{"compound": "wurtzite aluminum nitride", "space_group": "P63mc", "system": "Ir_Al, q = +1, S = 1/2, approximately C1 symmetry", "method": "r2SCAN on HSE06 geometries", "net spin on all the Al atoms [electrons]": 0.07, "net spin on all the Ir atoms [electrons]": 0.55, "net spin on all the N atoms [electrons]": 0.38}
{"compound": "α-Al2O3", "space_group": "R-3c", "system": "Y on Al's site next to Zn on Al's site, charge 0, spin 1/2, about C1 symmetry", "method": "r2SCAN on HSE06 geometries", "net spin on all the Al atoms [electrons]": -0.02, "net spin on all the O atoms [electrons]": 0.98, "net spin on all the Y atoms [electrons]": 0.01, "net spin on all the Zn atoms [electrons]": 0.03}